A Hf atom (bonded to 6 O at 2.00 to 2.23 Å; 0.1 Å into the amorphous HfO2 from the interface) in a stack of a-HfO2 on a-In3GaZn2O8 was studied in HSE06 (remark: one small model of the interface), where its ground-state IAO charge of Hf equals 1.52 e.

An O atom (bonded to 2 In, 1 Ga and 1 Zn; 3.58 Å from the defect) at an O vacancy holding one H (charge -1; as H on metal; the missing O was bonded to 1 In and 2 Ga; nearest metals Ga at 1.4 Å, In at 1.9 Å, Ga at 2.1 Å, In at 3.4 Å and Ga at 3.5 Å) in a-In–Ga–Zn–O with cation ratio In:Ga:Zn = 1:4:1 was studied in LAK on r²SCAN geometries (remark: such values missed their lab check; a learned potential made the glass; metals trap two of the electrons, and in HSE06 such forms are almost never as stable as charge +1), where its ¹⁷O NMR quadrupolar coupling parameter C_Q equals -3.49 MHz.

Within PBEsol ΔSCF on r²SCAN+rVV10 geometries, a surface Si atom (bonded to 3 N, and to O of the adsorbate; 2.4 Å below the adsorbate-free surface's top heavy atom) beside reacted W(CO)6 (inserted into a surface Si-N bond) on Si3N4 (amorphous, 4.3 NH2 + 4.3 NH per nm²) (adsorption density 0.86 nm⁻²) (remark: its lab check passed, but had no case like this; one small patch, and a learned potential made the glass; the surface is metastable, as it has a lower form; other products may be lower) is found to have a Si 2p3/2 binding energy (referenced to the vacuum level of the adsorbate-free surface, calibrated to one measured line) of 105.23 eV and a Si 2p3/2 chemical shift referenced to the substrate's own Si 2p3/2 line of 0.12 eV.

Interstitial F next to interstitial F in 4H-SiC (space group P63mc) (4H polytype, charge -1, spin 1/2, about Cs symmetry, nucleus: Si with 4 C at 1.81 to 1.90 Å, 1.81 Å from the atom with the most spin, mean of 2 alike) was studied in DD-PBE0 on HSE06 geometries (remark: this charge is never the stable one), where its atomic spin population (Voronoi partitioning) equals 0.010 electrons.

gaseous InCl2(OSiMe3) (name: dichloro(trimethylsiloxo)indium) was studied in ωB97X-D3(BJ), where its zero-point energy equals 3.213 eV.

alpha-beryllium oxide (mean over all directions) was studied in PBEsol (partly with r²SCAN force constants) + Boltzmann transport (3- and 4-phonon scattering) (remark: not checked against measurements), where its κ_L (300 K, isotopically pure) equals 379 W/m-K.

A copper atom occupying an arsenic lattice site (Cu_As) in arsenic triselenide (space group C2/m) (4i site, CN = 6 (Se), d_avg = 2.68 Å, optimal growth limit for incorporation, with μ_Cu − μ_Cu(elemental) = -0.33 eV and μ_As − μ_As(elemental) = -0.22 eV) was studied in r²SCAN+rVV10 with HSE06 band edges (remark: the defect may not keep this charge in a larger cell; not checked against measurements), where its E_f(q = +3, E_F = E_VBM) equals 0.58 eV.

Within ωB97M-V with measured sublimation enthalpies and rev-vdW-DF2's formation energy of the solid, the reaction Ru(tmm)(CO)3(g) + 3 [AlH(CH3)2]2(g) → RuAl6(s) + CH3C(CH2)CH3(g) + 3 CO(g) + 2 H2(g) + 12 CH3(g) (tmm: trimethylenemethane) (remark: this method missed its lab check) is found to have an enthalpy change of the reaction at 298 K of 20.81 eV.

wurtzite-type GaN doped with zinc on 8.33% of the cation sites and oxygen on 8.33% of the anion sites (relaxed lattice parameters and positions (zero stress), one Ga44Zn4N44O4 SQS, no configurational averaging) was studied in HSE06 (remark: not checked against measurements), where its lattice parameter a equals 3.192 Å and its c lattice parameter equals 5.185 Å.

A magnesium atom occupying an aluminum lattice site next to interstitial hydrogen (Mg_Al–H_i) in alpha-alumina (space group R-3c) (charge -1, spin 1/2, about C3 symmetry, nucleus: Al with 6 O at 1.83 to 2.02 Å, 3.65 Å from the atom with the most spin, mean of 3 alike) was studied in HSE06 (remark: this charge is never the stable one; the isotropic part lacks core polarization), where its smallest-magnitude principal component of A(²⁷Al) equals 2.18 MHz, its ²⁷Al principal hyperfine constant A_ii (middle in magnitude) equals 2.42 MHz and its largest-magnitude principal value of the ²⁷Al hyperfine tensor equals 3.87 MHz.

Within r²SCAN+rVV10, defective WZ AlN ([V_cation] = 2.08% of cation sites, [V_N] = 2.08% of N sites, mutually compensating) (fully relaxed Al47N47 supercell) is found to have a κ_⊥ (static, perpendicular to c, fixed strain) of 7.84 and a clamped static relative permittivity along the c axis of 10.12.

H interstitial in amorphous In-Ga-O (In:Ga = 3:1) (S3 (180-atom structural model)) was studied in DD-PBE0 (remark: a learned potential made the glass; not checked against measurements), where its (+1/-1) CTL below the CBM (minimum-energy site for each charge, hydridic H only at -1) equals -0.97 eV and its energy of the conduction band minimum relative to the (+1/-1) transition level, between each charge state's most favourable site equals -0.69 eV.

Within PBE0-D3(BJ)//ωB97X-D3(BJ), the O2CH⁺ (rearranged structure) + TiCl3⁻ ion-pair channel of electron collisions with TiCl3(O2CH) in the gas phase (remark: not checked against measurements) is found to have a minimum energy thermochemically required for the reaction at 0 K of 9.42 eV.

Within HSE06-D3(BJ)//r²SCAN+rVV10 with a ωB97M-V cluster correction, the etch step (*O)3Si(OSi(CH3)3) + HF(g) → (*O)3SiF + Si(CH3)3(OH)(g) (HF replacing OSi(CH3)3) on amorphous SiO2 bearing 2.1 trimethylsiloxy groups and 2.1 OH groups per nm² (initial coordination shell of the reacting Si: 4 O at 1.59, 1.61, 1.65 and 1.65 Å, scissile bond 1.59 Å, supercell area 1.45 nm²) (remark: not checked against measurements; one patch of a glass that a learned potential made; one site of one small amorphous model) is found to have an energy of adsorption before reaction (negative = favourable) of -0.42 eV, a net energy change from isolated reactants to isolated products of 0.24 eV, a ΔE_rxn from isolated reactants to adsorbed products (before desorption) of -0.37 eV and a desorption energy of the gas-phase product of 0.61 eV.

A phosphorus atom occupying an oxygen lattice site (P_O) in baddeleyite-type hafnium oxide (on O bonded to 3 Hf at 2.08 Å on average, magnetization 1 μB per cell at charge +2 and 0 μB per cell at charge +1, not the lowest-energy form at charge +1) was studied in HSE06 (remark: it has rearranged away from the named sites; one charge is never the lowest (negative U); the host also self-traps holes; such barriers missed their lab check, and real ones can be far lower), where its hole capture barrier E_b (classical, CCD, initial charge state q = +1) equals 0.81 eV and its nonradiative hole capture barrier in the Marcus approximation, charge state +1 before capture equals 0.71 eV.

An aluminum atom occupying a nitrogen lattice site (Al_N) in tungsten mononitride (space group Pm-3m) was studied in RPBE on r²SCAN geometries (remark: not checked against measurements), where its Al impurity formation energy, referenced to bulk Al and N2 equals 0.90 eV.

Within r²SCAN+rVV10, P42/nmc-phase ZrO2 whose cation sites are 6.25% Mn and whose O sites are 3.12% vacant, the vacancies compensating the dopant (relaxed lattice parameters and positions (zero stress), one Zr30Mn2O62 SQS, no configurational averaging) (remark: not checked against measurements) is found to have a bulk modulus (Voigt–Reuss–Hill average) of 175 GPa and a shear modulus (Voigt–Reuss–Hill average) of 66 GPa.

Within ωB97M-V/C-PCM//B3LYP-D4, the Si–H bond-breaking reaction of silicon with HF in aqueous media (cluster model: SiH(SiH3)2–H) (associative pathway, 3 additional explicit waters, etchant concentration 1 mol/L) (remark: this method missed its lab check) is found to have a Gibbs free energy barrier at 25 °C (largest rise from the reactants or any preceding minimum) of 99.0 kJ/mol and a base-10 logarithm of the per-bond Eyring rate in s⁻¹ at 25 °C and an etchant concentration of 1 mol L⁻¹ of -4.6.

Within LDA on r²SCAN+rVV10 geometries, a substrate-free ZrO2 film with a thickness of 8 cation layers, cut parallel to the (011) plane of the polar Pca21 crystal (polar axis [001], H2O-covered surfaces (1 H2O/38 Å² each)) (remark: not checked against measurements) is found to have an E(parent bulk) − E(monoclinic P21/c bulk) of 40.1 meV per cation.

thermal ALD of RuSi on Ru/Si-terminated CsCl-type RuSi(110) from Ru(acac)3, then SiH4, then H2 (doses: 10 Pa for 2 s then 100 Pa for 10 s then 100 Pa for 10 s, with 5 s purges, acac: acetylacetonate) was studied in a mean-field microkinetic model on RPBE//rev-vdW-DF2 (worse than guessing on published processes) (remark: this model missed its lab check; the model has no sink for the precursor's carbon, so any that stays limits growth; saturation is unsure, as dense layers rebuild the surface; no growth of RuSi; that may be false, as this functional puts deposition too far uphill), where its net Ru atom uptake per ALD cycle at 100 °C equals 0.00 atoms/nm², its net Si atom uptake per ALD cycle at 100 °C equals 0.00 atoms/nm², its net Ru atom uptake per ALD cycle at 200 °C equals 0.00 atoms/nm², its net Si atom uptake per ALD cycle at 200 °C equals 0.00 atoms/nm², its net Ru atom uptake per ALD cycle at 300 °C equals 0.00 atoms/nm² and its net Si atom uptake per ALD cycle at 300 °C equals 0.00 atoms/nm².

A surface Ru atom (bonded to 6 Al and 4 Ru, and to Cl of the adsorbate; 0.2 Å above the adsorbate-free surface's top heavy atom; one of 4 alike) beside intact adsorbed MoCl5 on clean (110) surface of RuAl (adsorption density 1.00 nm⁻²) was studied in RPBE ΔSCF on r²SCAN+rVV10 geometries (remark: its lab check passed, but had no case like this; its calibration, in a metal, may not carry over; at best metastable, as a reacted form is lower), where its binding energy E_b of the ruthenium 3d5/2 level with respect to the Fermi energy after calibration to one experimental line equals 279.00 eV.

Within rev-vdW-DF2, the reaction SiH4* + Cl* → SiH3* + HCl* on Co/Si-terminated CoSi(100) precovered with 8.5 Cl per nm² (supercell area of 1.17 nm²) (remark: this method missed its lab check on clean surfaces' barriers; the barrier may be too high, as the path starts above the reactants' lowest state; the surface itself rearranges; the layer rearranges into a higher form than its reference, and a lower one may exist; it binds differently on the clean surface) is found to have a transition-state destabilization relative to the clean surface, both energies referenced to the gas (positive = less stable) of 3.57 eV.

Within r²SCAN+rVV10, AlCl3 adsorbed on bare Ge(100), with buckled dimers (p(2×2)) (coverage 0.78 per nm², intact) is found to have a shortest bond from adsorbate Al to surface Ge of 2.49 Å, a shortest bond from adsorbate Cl to surface Ge of 2.48 Å and a largest change in Al–Cl bond distance upon adsorption of 0.221 Å.

Ga-site-doped GaN (P63mc, [Cd]/([Cd]+[Ga]) = 2.78%, N_Cd = 1.2×10²¹ cm⁻³) (periodic charge-neutral doping, pristine r2SCAN lattice constants, SOC not included) was studied in HSE06 on r²SCAN geometries (remark: not checked against measurements; its carriers are neither clearly free nor bound), where its mag. moment/dopant equals 1 μ_B, its magnetic moment of the cadmium atom equals 0.05 μ_B and its spin magnetic moment on the atoms coordinating Cd equals 0.50 μ_B.